Simulation summary

crystal & symmetry & case & theory & result \\
\hline
Sn$_2$Rb$_2$O$_3$ & Pmmn, No. 59 & - & PBEsol, with HSE06's band energies & acoustic phonons' share of the holes' resistance, to the nearest 5% 0.00 %; momentum relaxation time of holes 20 fs; hole mobility from full matrix elements, along the best axis 120 cm²/(V s); size of the Seebeck coefficient with 10¹⁸ holes per cm³, by that model 320 μV/K; holes' density-of-states mass on HSE06's bands 0.30 mₑ; weighted hole mobility, the mobility times the density-of-states mass to the power 3/2 19 cm²/(V s) \\
indium(II) telluride (InTe) & P6$_3$/mmc, No. 194 & carriers: holes & PBEsol, with HSE06's band energies & acoustic phonons' share of the holes' resistance, to the nearest 5% 10 %; holes' density-of-states mass on HSE06's bands 0.37 mₑ \\
β-divanadium pentoxide & - & - & PBEsol, with HSE06's band energies & acoustic phonons' share of the holes' resistance, to the nearest 5% 5 %; momentum relaxation time of holes 6 fs; hole mobility from full matrix elements, along the best axis 4 cm²/(V s); size of the Seebeck coefficient with 10¹⁸ holes per cm³, by that model 660 μV/K; holes' density-of-states mass on HSE06's bands 5.24 mₑ; weighted hole mobility, the mobility times the density-of-states mass to the power 3/2 35 cm²/(V s) \\
GeSi & R$\bar{3}$m, No. 166 & - & PBEsol, with HSE06's band energies & acoustic phonons' share of the holes' resistance, to the nearest 5% 30 %; momentum relaxation time of holes 250 fs; hole mobility along c, where the crystal is tetragonal, trigonal or hexagonal 960 cm²/(V s); hole mobility from full matrix elements, along the best axis 1500 cm²/(V s); size of the Seebeck coefficient with 10¹⁸ holes per cm³, by that model 340 μV/K; holes' density-of-states mass on HSE06's bands 0.47 mₑ \\